PBEsol gives Li4Ga4Al2SnGe (Cm) a mean distance from Ge to its 7 nearest neighbours of 2.686 Å and a mean distance from Sn to its 7 nearest neighbours of 2.795 Å.